* KNa2AuO2 (space group Pnnm): r2SCAN+rVV10 D_calc 4.98 g/cc, E_hull (compound itself excluded from the hull) -25 meV per atom, cohesion energy 3.33 eV/atom
* P4S6Br6 (space group R3): r2SCAN+D4 D_calc 2.57 g/cc, E_hull (compound itself excluded from the hull) 16 meV per atom